At the optB86b-vdW level, the Al6Sc2Zr(10-10) surface (P6/mmm, no. 191) (film thickness 19.9 Å) shows a density of electronic states g(E) within roughly 0.2 eV on either side of the Fermi level of 0.447 states/eV per atom.

At the PBEsol level, the AgAu3In5(100) surface (I-4m2, no. 119) (film thickness 4.6 Å) shows a density of electronic states g(E) within roughly 0.2 eV on either side of the Fermi level of 0.358 states/eV per atom.